Computed values

formula & case & method & remark & ΔEB(O 1s) with respect to the pristine-film O average [eV] \\
\hline
a-InGaZnO4 & O atom (neighbours Ga at 1.82 Å (which has 4 O), Zn at 1.97 Å (3 O), In at 2.09 Å (5 O); 2.41 Å from the defect) at an O vacancy (charge 0; the missing O was bonded to 1 In, 1 Ga and 1 Zn; nearest metals Zn at 1.7 Å, Ga at 1.7 Å, In at 2.5 Å, Ga at 2.6 Å and In at 2.9 Å) & HSE06 ΔSCF on r2SCAN geometries & not checked against measurements; a learned potential made the glass; includes a lasting rearrangement of the glass & 0.02 \\